Computed values

We ran LDA on a two-dimensional (2D) nanosheet of HfZrSn2Se8 (+1.5% biaxial strain in its plane) and found that its work function φ is 6.11 eV. When Ti2AgAl [P4/mmm, tetragonal] is calculated with PBE, the volume is 16.6 A^3/atom. We ran EAM (force field) on WMoCuAl5 [P4/mmm, tetragonal] and found that its incompressibility is 91 GPa. We ran PBE on α-Si3N4 [P31c, trigonal] (-1.2% uniaxial strain along [0001]) and found that its unit-cell edge length a is 7.830 Å, its lattice parameter c is 5.592 Å, its mass density is 3.138 g/cm³, its average nearest-neighbor distance ⟨dNN⟩ is 1.735 Å, its min. Si–1NN distance is 1.727 Å and its distance from silicon to the furthest atom in its first coordination sphere is 1.755 Å. Experimentally, unstrained Si3N4 (α, P31c) has a = 7.76, c = 5.62 Å and a density of 3.1884 g/cm³. When 1:2 ordered perovskite Ba3MgNb2O9 (-3.6% uniaxial strain along [0001]) is calculated with r²SCAN+rVV10, the effective mass of electrons is 0.74 m_e. We ran PBE+D4 on In2NSb [R3m, rhombohedral] and found that its calculated VBM–CBM gap is 0.00 eV. We ran PBE on ordered Cd0.5Zn0.5O [R3m, rhombohedral] (+3% uniaxial strain along [0001]) and found that its strain averaged over the two transverse directions is -1.059 %. When InGaAlP3 [P3m1, trigonal] (+1% biaxial strain in the (0001) plane) is calculated with HSE06@PBE, the calculated lowest direct bandgap is 1.849 eV.